Computed values

[r2SCAN] C dangling bond (backed by three Si, a C adatom over a second-layer C) with added OH near the interface of SiO2 on the polar faces of 4H-SiC, 0.4 Å inside the amorphous SiO2 layer from interface 1, which it forms with the Si face ((0001)) of 4H-SiC (remark: one site in one model; a metastable level in HSE06; a lower structure may be missing; the defect moves or rebonds away from this site; its depth differs with its charge; the same calculation in HSE06 missed its lab check): defect level (+2/+1) above EV of 4H-SiC = 0.49 eV, defect level (+1/0) above EV of 4H-SiC = 0.35 eV